Compound & Space group & System & Functional & Remark & Formation enthalpy [eV] \\
\hline
Sr$_2$Zn$_3$Ga$_4$Si & No. 115 & neutral Ga-site vacancy (site 1 of 3), 30-atom cell, chemical potentials of the pure elements & r2SCAN+rVV10 & - & 1.34 \\
TiMoSn & No. 139 & neutral Sn-site vacancy, 30-atom cell, chemical potentials of the pure elements & DFT-LDA & doubtful: it includes the strain energy of another functional's geometry & 1.96 \\